{"formula": "Co1 Ta1", "sg": "Pm-3m", "xc": "MS1", "remark": "not the ground state", "volume per atom [Å³ per atom]": 14.3}
{"formula": "F8 Nb1 Tl1", "sg": "Amm2", "xc": "GW (G₀W₀@HSE06)", "calculated energy band gap [eV]": 4.67}
{"formula": "O2 Sn1", "sg": "Fd-3m", "case": "-3.6% [110] uniaxial strain, lateral dimensions fixed", "xc": "r2SCAN meta-GGA", "E_strained − E_unstrained [meV atom⁻¹]": 12.67, "uniaxial tensile stress (negative in compression) [GPa]": -7.267}
{"formula": "Co3 Mo4 Rh8 Ru1", "sg": "Cm", "xc": "MACE-MPA-0 (machine-learned potential)", "G_Hill [GPa]": 141.6, "Young's modulus (Voigt–Reuss–Hill average) [GPa]": 364.1, "VRH Poisson's ratio": 0.286, "polycrystalline P-wave velocity [km/s]": 6.494, "polycrystalline shear wave velocity [km/s]": 3.556, "θ_D from the mean sound velocity [K]": 492.6}
{"formula": "Al5 Cr2 Cu4 In3", "sg": "C2", "xc": "DFT (PBEsol)", "volume per atom [Å³ per atom]": 16.2}
{"formula": "Ag1 Ca1 Cl6", "sg": "R-3m", "xc": "DFT-LDA", "remark": "without LO-TO splitting", "highest phonon wavenumber at q = 0 (without LO–TO splitting) [cm⁻¹]": 304}
{"formula": "Al7 Nb2 Ni2 Ta1", "sg": "Cm", "case": "under uniaxial strain of +3% in the [010] direction", "xc": "r2SCAN meta-GGA", "volume per atom [Å³ per atom]": 15.2}
{"formula": "Pt2 S1 Se7 Ta2", "sg": "P3m1", "xc": "HSE06+D3(BJ)", "calculated energy band gap [eV]": 0.00}
{"formula": "Pb2Zn3Se5", "sg": "R3m", "case": "at 3 GPa", "xc": "HSE06 hybrid DFT", "calculated E_g (direct) [eV]": 1.541}
{"formula": "Hf1 Nb3 O8", "sg": "R-3m", "xc": "rSCAN", "density of states within about 0.4 eV of the Fermi energy [states/eV per atom]": 0.803}
{"formula": "Ge1 Ir1", "sg": "P63/mmc", "xc": "MACE-MPA-0 (machine-learned potential)", "bulk modulus B_0 [GPa]": 190}
{"formula": "Mn3Al2Ge", "sg": "Cmmm", "xc": "rVV10", "density of states within about 0.2 eV of the Fermi energy [states/eV per atom]": 0.560, "near-E_F spin polarization [%]": -39.76, "largest single-site spin moment (m_max) [μB]": 2.235, "MAE (positive for easy axis) [meV atom⁻¹]": -0.096, "MAE per unit volume (positive for easy-axis anisotropy) [MJ/m³]": -1.159, "orbital magnetic moment μ_L of the most magnetic species [μB]": 0.022}
{"formula": "Au1 Li2 Sb1", "sg": "F-43m", "case": "+1.5% [110] uniaxial strain, lateral dimensions fixed", "xc": "DFT (PBEsol)", "average distance from each atom to its closest neighbor [Å]": 2.815, "shortest Au nearest-neighbour distance [Å]": 2.811, "largest Au–ligand distance in the first coordination shell [Å]": 2.853}
{"formula": "Ag6SbPSe6", "sg": "R3", "xc": "MS2", "remark": "doubtful: it includes the strain energy of another functional's geometry", "formation enthalpy [eV atom⁻¹]": -0.03}
{"formula": "Fe3 Mn8 Nb1", "sg": "P3m1", "xc": "N12", "calculated energy band gap [eV]": 0.00}
{"formula": "Pd5Li2Sb", "sg": "I4/mmm", "xc": "DFT (PBEsol)", "volume per atom [Å³ per atom]": 14.2}
{"formula": "Cd1 Ge1 Se1", "sg": "P3m1", "xc": "r2SCAN+rVV10", "ρ [g/cm³]": 6.486, "average distance from each atom to its closest neighbor [Å]": 2.771, "cell parameter a [Å]": 3.834, "mean Cd-site bond distance (CN = 6) [Å]": 2.901}
{"formula": "Cr1 Li1 Se2", "sg": "R-3m", "xc": "PET-OMat-S (machine-learned potential)", "G_Hill [GPa]": 33.13, "Young's modulus (Voigt–Reuss–Hill average) [GPa]": 81.36, "stiffness matrix element C11 [GPa]": 109.5, "stiffness matrix element C12 [GPa]": 29.90, "stiffness matrix element C13 [GPa]": 24.18, "stiffness matrix element C33 [GPa]": 79.67}
{"formula": "Al4 As4 Bi3 In3", "sg": "R3m", "case": "constrained to the In3Al4As4Sb3 lattice", "xc": "DFT (PBEsol)", "calculated energy band gap [eV]": 0.00}
{"formula": "Pb5 Se7 Sn1 Zn1", "sg": "R3m", "case": "at 1.5 GPa", "xc": "r2SCAN meta-GGA", "calculated energy band gap [eV]": 0.20}
{"formula": "Au1 I4 Tl1", "sg": "C2/m", "case": "at 2 GPa", "xc": "HSE06 hybrid DFT", "calculated E_g (direct) [eV]": 0.931, "median energy of optical transitions [eV]": 3.400}
{"formula": "Bi4 S3", "sg": "R-3m", "case": "constrained to the Sb4S3 lattice", "xc": "r2SCAN+D3(BJ)", "average distance from each atom to its closest neighbor [Å]": 2.813, "d_avg (Bi site to first-shell neighbours) [Å]": 2.868}
{"formula": "IrNiSi4", "sg": "R-3m", "case": "+1.6% uniaxial strain along [0001]", "xc": "r2SCAN meta-GGA", "cell parameter a [Å]": 3.896, "lattice constant c [Å]": 19.53, "ρ [g/cm³]": 7.050, "average distance from each atom to its closest neighbor [Å]": 2.370, "shortest Si nearest-neighbour distance [Å]": 2.344, "largest Si–ligand distance in the first coordination shell [Å]": 2.739}
{"formula": "RbNaMnF5", "sg": "Pmmm", "xc": "PBEsol+DMFT", "maximum dynamically screened moment of a d shell in the paramagnetic state [μB]": 3.910, "maximum short-time (τ = 0) d-shell moment [μB]": 3.961}
{"formula": "Pb2 S3", "sg": "C2/c", "xc": "r2SCAN meta-GGA", "remark": "doubtful: it includes the strain energy of another functional's geometry", "formation enthalpy [eV atom⁻¹]": -0.46}
{"formula": "B1 Ga2 In1 Sb4", "sg": "R3m", "case": "at 1 GPa", "xc": "r2SCAN meta-GGA", "cell parameter a [Å]": 4.231, "lattice constant c [Å]": 42.07, "ρ [g/cm³]": 5.745, "average distance from each atom to its closest neighbor [Å]": 2.532, "shortest In nearest-neighbour distance [Å]": 2.722, "largest In–ligand distance in the first coordination shell [Å]": 2.791}
{"formula": "Ni1 Ta7", "sg": "I4/mmm", "xc": "r2SCAN meta-GGA", "reflectivity at 589 nm [%]": 63.16, "RI at 193 nm": 1.669, "extinction coefficient k at 193 nm": 2.998}
{"formula": "Ni7Au2", "sg": "P-31m", "xc": "EAM (force field)", "G_Hill [GPa]": 46.09, "Young's modulus (Voigt–Reuss–Hill average) [GPa]": 124.7, "stiffness matrix element C11 [GPa]": 215.1, "stiffness matrix element C12 [GPa]": 111.5, "stiffness matrix element C13 [GPa]": 95.13, "stiffness matrix element C33 [GPa]": 238.1}
{"formula": "In2Te3", "sg": "F-43m", "xc": "rVV10", "formation enthalpy [eV atom⁻¹]": -0.23, "experiment": "In2Te3 (cubic, F-43m): formation enthalpy -191.6 kJ/mol (298 K)"}
{"formula": "As1 B4 P2 Sb1", "sg": "Pm", "case": "under +3% shear between [010] and [001]", "xc": "TASK", "calculated E_g (direct) [eV]": 0.875}
{"formula": "InBN2", "sg": "R3m", "xc": "DFT (PBEsol)", "remark": "doubtful: the cell is unstable against strain in DFT", "stiffness matrix element C11 [GPa]": -87.96, "stiffness matrix element C12 [GPa]": 448.5, "stiffness matrix element C13 [GPa]": 113.4, "stiffness matrix element C33 [GPa]": 543.3, "stiffness matrix element C44 [GPa]": 55.68}
{"formula": "Co7 Ni2 Y3", "sg": "R-3m", "xc": "HSE06 hybrid DFT", "remark": "doubtful", "volume per atom [Å³ per atom]": 15.6}